Simulation summary

According to r2SCAN ΔSCF, a Ga atom (neighbours O at 1.85, 1.85, 1.86 and 1.93 Å; nearest metal Ga at 3.02 Å; 2.45 Å from the defect) at interstitial H (charge +1; as a hydroxyl; nearest metals Ga at 2.5 Å, Zn at 2.7 Å, In at 2.9 Å, Ga at 3.0 Å and In at 3.0 Å) in low-density amorphous InGaZnO4 (5.24 g/cm³) (remark: not checked against measurements; a learned potential made the glass; without the cell's charged background, about 0.2 eV higher per unit of positive charge) has a core-level Ga 2p binding-energy shift (relative to its element's mean in the defect-free film) of 0.57 eV.

According to transition-state theory on r2SCAN+rVV10, the reaction Mo(C6H6)2 → C12H11Mo* + H* (by C-H scission, on the surface's metal atoms) at a full inhibitor layer of acetylacetone (enol) (bound by Hacac → C5H7O2* + ½ H2; 3.4 per nm²) on bare TiN(100) (1.78 nm² cell, gas at 10 Pa) (remark: not checked against measurements; from a constrained structure, not a true saddle; its electronic state is in doubt; with estimated vibrations) has a log10 of the prefactor of the reaction from the adsorbed state in s⁻¹ (250 °C) of 12.7 and a log10 of the rate constant of the reaction from the adsorbed state in s⁻¹ (250 °C) of -37.4.